Computed values

r²SCAN+U gives KMn(HCO2)3 [C2/c] a hull distance of 114 meV/atom and a volumetric mass density of 2.21 g/cm^3. r2SCAN meta-GGA gives the yttrium platinum antimonide YPt9Sb2 [P4/mmm] a Fermi-level density of states g(E_F) in the presence of SOC of 0.41 per eV per atom. r2SCAN meta-GGA predicts that VMn5Co6 [Cmmm] has a μ_0M of 1.84 T and a spin polarization at E_F of 78 %. r²SCAN+rVV10 predicts that La6AlTe5 [C2/m] has an atomic volume of 34 Å^3/atom. r2SCAN meta-GGA gives the platinum indium antimonide PtInSb [F-43m] an unscreened free-electron (Drude) plasma energy of 5.07 eV, a lowest bulk plasmon energy of 13.45 eV, a solar absorptance at zero transmittance of 43 %, a luminous transmittance of a 10 nm thick film of 23 % and an interband ε_2 averaged over 800–2500 nm of 27. r2SCAN meta-GGA predicts that the Mn-Au-Zn compound MnAu3Zn [P21/m] has a relative change in magnetic moment per unit volumetric strain, (dM/M)/(dV/V) of 0.32 and a bulk modulus (K) of 129 GPa. r²SCAN+rVV10 gives the potassium strontium lead chloride K2SrPbCl6 [P21/c] an atomic volume of 31 Å^3/atom. r2SCAN meta-GGA predicts that ordered Zr0.5Ti0.5Sb0.5As0.5 [P63mc] has a CIELAB lightness L* of 75, a color coordinate a* of -1, a b* value of 1 and a chroma C* of 2. r2SCAN meta-GGA gives the Y-Au-Zn compound YAuZn3 [Cmcm] a mean net atomic charge of Y from Bader analysis of 1.79 e, a mean net atomic charge of Au from Bader analysis of -1.47 e and a mean net atomic charge of Zn from Bader analysis of -0.11 e. r2SCAN meta-GGA gives the Sr-Rh-In-Sn compound SrRhInSn [R3m] a per-atom electron population of the occupied Sn(5s) states of 1.4, a normalized first moment of the occupied Sn 5s projected density of states about E_F of -7.48 eV, a per-atom electron population of the occupied Sn(5p) states of 2.9 and a normalized first moment of the occupied Sn 5p projected density of states about E_F of -2.67 eV. r²SCAN+rVV10 gives the strontium magnesium oxide Sr3MgO [Pm-3m] (remark: metallic, and in good metals electrons carry most of the heat) a κ_e at 300 K (Wiedemann–Franz, r2SCAN) of 17 W/m-K, a bulk-to-shear modulus ratio of 1.78, a longitudinal sound velocity of 4.21 km s⁻¹, a transverse sound velocity of 2.38 km s⁻¹, an average elastic wave velocity v_m of 2.65 km s⁻¹, a Debye temperature of 255 K and a minimum lattice thermal conductivity κ_min of 0.52 W/m-K. r2SCAN meta-GGA predicts that Y3Rh9GeB2 [P-3m1] has a heat of formation of -0.7 eV per atom. r²SCAN+U+rVV10 predicts that the cesium zinc iron oxide Cs6ZnFeO5 [Cm] has an E(VB) − E(VB−1) in the spin channel of the valence-band maximum of 0.10 eV. r²SCAN+rVV10 gives MnS2 [C2/m] a conduction-band effective mass of 0.91 mₑ. r2SCAN meta-GGA gives the tin silicide SnSi23 [Pm-3n] a PDOS(E_F) of tin 5s orbitals per eV per atom of Sn of 0.035, a PDOS(E_F) of tin 5p orbitals per eV per atom of Sn of 1.45 and a PDOS(E_F) of silicon 3p orbitals per eV per atom of Si of 0.11. r²SCAN+rVV10 gives C3H4EuN4O3 [P21/c] a conduction-band effective mass of 0.80 mₑ. r2SCAN meta-GGA gives Zr6FeAu2 [P-62m] a C11 of 158 GPa, a C12 of 98.0 GPa, a C13 of 87.3 GPa, a C33 of 148 GPa and a C44 of 27.9 GPa. r²SCAN+rVV10 gives CsAu2PS4 [I222] a minimum P–S interatomic distance of 2.07 Å, a minimum Au–S interatomic distance of 2.32 Å and a minimum Cs–S interatomic distance of 3.58 Å. r²SCAN+rVV10 gives the neptunium tin chloride NpSnCl5 [P21/m] an atomic volume of 28 Å^3/atom. r²SCAN+rVV10 gives the cesium cobalt vanadium selenide Cs2CoVSe4 [Fddd] a heat of formation of -1.1 eV per atom. r2SCAN meta-GGA predicts that the Ca-Ag-Sn compound Ca12Ag6Sn [Im-3] has a mean atoms-in-molecules (AIM) basin volume for Ca of 18.9 Å3, a mean atoms-in-molecules (AIM) basin volume for Ag of 46.3 Å3 and a mean atoms-in-molecules (AIM) basin volume for Sn of 70.0 Å3. r²SCAN+rVV10 predicts that the Mg-In-Bi compound Mg2In5Bi5 [C2/m] has a bulk resistivity times mean free path along the axis where the product is largest of 48.0 ×10⁻¹⁶ Ω m². r2SCAN meta-GGA gives SrAgIn6 [P4/mmm] an atomic volume of 27 Å^3/atom. r2SCAN meta-GGA predicts that the Rh-Pd-Pt compound RhPd5Pt4 [C2/m] has a ⟨μ_spin(Rh)⟩ including induced moments of 1.2 μ_B. r2SCAN meta-GGA gives the strontium gold germanide SrAu3Ge [P4/nmm] a per-atom electron population of the occupied Au(5d) states of 9.7, a normalized first moment of the occupied Au 5d projected density of states about E_F of -4.77 eV, a per-atom electron population of the occupied Ge(4s) states of 1.6, a normalized first moment of the occupied Ge 4s projected density of states about E_F of -9.20 eV, a per-atom electron population of the occupied Ge(4p) states of 3.4 and a normalized first moment of the occupied Ge 4p projected density of states about E_F of -3.66 eV. r2SCAN meta-GGA predicts that the yttrium nickel rhodium silicide Y2Ni3RhSi4 [P-4m2] has an unscreened free-electron (Drude) plasma energy of 4.42 eV, a lowest principal unscreened plasma frequency of 3.75 eV, a lowest bulk plasmon energy of 17.70 eV, a −Re(ε)/Im(ε) at a wavelength of 633 nm of 0.03, a solar absorptance at zero transmittance of 45 % and a luminous transmittance of a 10 nm thick film of 31 %. r²SCAN+rVV10 predicts that the strontium niobium selenide SrNb3Se6 [P63/mcm] has an imaginary part of the dielectric constant due to interband transitions at 0.5 eV of 0.04, an imaginary part of the dielectric constant due to interband transitions at 0.75 eV of 0.00, an imaginary part of the dielectric constant due to interband transitions at 1 eV of 0.00, an imaginary part of the dielectric constant due to interband transitions at 1.25 eV of 0.02, an imaginary part of the dielectric constant due to interband transitions at 1.5 eV of 0.22 and an imaginary part of the dielectric constant due to interband transitions at 2 eV of 5.8. r²SCAN+rVV10 predicts that C11H17CdCl2N3 [P-1] has a heat of formation of -0.2 eV per atom. HSE06 hybrid DFT predicts that K3NaP2O6F2 [P-3m1] has a theoretical E_g (direct) of 6.51 eV and a theoretical E_g (with SOC) of 6.51 eV. r2SCAN meta-GGA predicts that YZr2Ni9 [P4/mmm] has an imaginary part of the dielectric constant due to interband transitions at 0.5 eV of 3.2, an imaginary part of the dielectric constant due to interband transitions at 0.75 eV of 2.8, an imaginary part of the dielectric constant due to interband transitions at 1 eV of 9.8, an imaginary part of the dielectric constant due to interband transitions at 1.25 eV of 15, an imaginary part of the dielectric constant due to interband transitions at 1.5 eV of 42 and an imaginary part of the dielectric constant due to interband transitions at 2 eV of 46. r2SCAN meta-GGA gives the nickel gallium telluride Ni9Ga2Te [P4/mmm] a shear modulus G of 82.9 GPa, a Young's modulus E of 217 GPa, a ν of 0.31, a volumetric mass density of 9.46 g/cm^3, a bulk modulus (K) of 190 GPa and an elastic anisotropy index Aᵁ of 0.22. r²SCAN+rVV10 gives SmBr3 [Cmcm] an electron effective mass along [100] of 0.86 mₑ, a m_e*[010] of 1.4 mₑ and an electron effective mass along the c axis of 1.4 mₑ.